Computed values

At the HSE level, GaAlAsP (space group R3m) shows a theoretical minimum direct energy gap of 2.17 eV and a decomposition energy ΔEd (compound minus competing phases) of 18 meV/atom. At the r2SCAN+U level, V₂Ce₅O₁₂ (space group C2/m) shows a theoretical energy band gap of 0.0 eV. According to r²SCAN, CdBaS₂ (space group Pnma) has a net spin moment of 0.0 μB/atom. According to r²SCAN, Ru₄Cu₃O₁₂ (space group Im3̄) has a formation energy from the elements of -1.0 eV per atom. At the r²SCAN level, the (103) surface of AgCuAl2S4 (space group I-42m) shows a surface energy σ of 0.6 J/m2. At the r2SCAN+rVV10, Reuss's bound at 300 K level, α-SnO (space group P4/nmm) shows a r2SCAN Reuss-averaged bulk modulus at 300 K of 27.5 GPa. In experiments on it, the bulk modulus is 35 GPa. At the Meep, on r2SCAN level, Pd₂LaSi (space group Cmcm) shows a dense-line contrast of the mask of 95.3 % and a mask's best-focus shift between two pitches of 8.8 nm. According to GGA-PBEsol, the (10-14) surface of Ta2Cr2C3 (space group R-3m) (no spin) has a work function φ of 3.6 eV. At the r²SCAN level, VCuF₆ (space group P1̄) shows a formation energy from the elements of -2.7 eV per atom. According to r²SCAN, the (001) facet of Cu₄Y₅La (space group P4/mmm) has a surface energy σ of 0.9 J/m2. According to r2SCAN+rVV10, In₉Rh₄Sc₁₁ (space group Cmmm) has a formation energy from the elements of -0.8 eV per atom. At the Boltzmann equation in r2SCAN+D4 level, Ge2SeS (space group Pmc21) shows a wave-like tunneling fraction of the lattice thermal conductivity at 300 K from the Boltzmann transport equation with r2SCAN of 2.00 %, an average lattice thermal conductivity at 300 K from the Boltzmann transport equation with r2SCAN of 4.92 W/(m·K), a r2SCAN+vdW average phonon linewidth-to-frequency ratio at 300 K of 1.2 %, a κ_lat along the lowest-conductivity axis (T = 300 K, BTE, r²SCAN) of 1.62 W/(m·K) and a κL,max/κL,min (r2SCAN+vdW, 300 K) of 6.